compound; symmetry; theory; bulk modulus [GPa]
Hg4SeTe3; Pm; PET-OMat-S (machine-learned potential); 35
Al₃CoIr₂; P4/mmm; HSE06; 201